DFT results

When HgZn4As3 in P4/mmm is calculated with DFT (PBEsol), the density of states within about 0.4 eV of the Fermi level is 0.277 states/eV per atom.

When Al13Os4 in C2/m is calculated with WC, the density of states within about 0.4 eV of the Fermi level is 0.253 states/eV per atom.

When Ag2Cr3Se6Te in P-62m is calculated with r2SCAN meta-GGA, the density of states within about 0.4 eV of the Fermi level is 0.389 states/eV per atom, the spin polarisation near the Fermi level is 27.62 % and the largest spin moment on one atom is 2.617 μB.

We ran DFT (PBE) on the neutral mercury vacancy in MgHg2N2 in P-3m1 (35-atom simulation cell) and found that its density of states within about 0.4 eV of the Fermi level is 0.505 states/eV per atom.

When neutral germanium on the silicon site (site 5 of 5) in Si5C3Ge2 in Cm (30-atom simulation cell) is calculated with PBE+D3(BJ), the density of states within about 0.4 eV of the Fermi level is 0.215 states/eV per atom.

We ran SCAN on gallium on the aluminum site (site 2 of 3) in MoAl5 in P6322 (1/30 substitution) and found that its density of states within about 0.4 eV of the Fermi level is 0.198 states/eV per atom.

When hexagonal diiron phosphide is calculated with optB88-vdW (remark: doubtful), the density of states within about 0.4 eV of the Fermi level is 0.966 states/eV per atom and the spin polarisation near the Fermi level is -41.29 %.

When zinc on the gallium site in GaAlNP in Pmm2 (1/8 substitution) is calculated with r2SCAN+D3(BJ)-ATM, the density of states within about 0.4 eV of the Fermi level is 0.114 states/eV per atom.